First-principles data

crystal  space group  method  result
PrPd₂In  P6₃/mmc, no. 194  r2SCAN+rVV10  density ρ 9.16 g cm⁻³; decomposition energy ΔE_d (compound minus competing phases) -18 meV atom⁻¹; D(E_F) 0.51 per eV per atom
HfSnO4  P21212  DFT (r2SCAN)  density ρ 8.29 g cm⁻³; decomposition energy ΔE_d (compound minus competing phases) 37 meV atom⁻¹; E_coh per atom 6.30 eV/atom
SrPd₂P₄  I4/mmm, no. 139  DFT (r2SCAN)  density ρ 5.16 g cm⁻³; decomposition energy ΔE_d (compound minus competing phases) 53 meV atom⁻¹; D(E_F) 0.12 per eV per atom
LiCuMgTe₂  P3m1, no. 156  r2SCAN+rVV10  density ρ 5.22 g cm⁻³; E_coh per atom 3.22 eV/atom